Within optB88-vdW//rev-vdW-DF2, CHCHCCHCHCHCO on Rh(100) (remark: the same calculation in rev-vdW-DF2 missed its lab check) is found to have a formation energy relative to CH4(g), H2O(g) and H2(g) of 5.74 eV.

Within rev-vdW-DF2, Ir(C2H4) on Ir(100) (remark: this method missed its lab check) is found to have a formation energy w.r.t. Ir(s) + CH4(g) + H2(g) of 1.27 eV.

Within optB88-vdW//rev-vdW-DF2, Ni(CO)2 adsorbed on Al-terminated NiAl(100) (remark: the same calculation in rev-vdW-DF2 missed its lab check) is found to have a formation energy relative to Ni(s), CH4(g), H2O(g) and H2(g) of 1.49 eV.